Task: estimate the r2SCAN+U result for SrV2O6 (Pnma).
Answer: modulus of rigidity (G) 46 GPa and Young's modulus E 116 GPa

Q: What does r2SCAN give for a Hg2 Sn1 Th1(1 0 1) slab (I4/mmm)?
A: The surface formation energy is 0.7 J/m².

Task: estimate the diffusion Monte Carlo on cohesion (with LDA's fixed nodes, against r2SCAN) result for fluorcaphite (SrCa4(PO4)3F).
Answer: DMC correction to E_coh -0.07 eV atom⁻¹

Q: What does r2SCAN give for Ti2IrAl3 (P63/mmc)?
A: The bulk modulus B is 152 GPa.

Task: estimate the r2SCAN result for Fe5Si2B (I4/mcm).
Answer: average volume per atom 10 Å³ per atom

Q: What does the RPA on formation and cohesion (on r2SCAN's orbitals) give for Pt1 V5 (C2/m)?
A: The formation energy E_f at the RPA level is -0.31 eV atom⁻¹.

Task: estimate the r2SCAN result for Co1 Cs2 O3 (Cmce).
Answer: volumetric mass density 4.76 g/cm^3, ΔE vs. competing phases -29 meV per atom and cohesive energy Ec 3.89 eV atom⁻¹

Task: estimate the HSE06 result for Cs1 H3 Li2 O3 (P2_1/m).
Answer: theoretical Eg (direct) 5.92 eV, volumetric mass density 3.11 g/cm^3 and ΔE vs. competing phases -14 meV per atom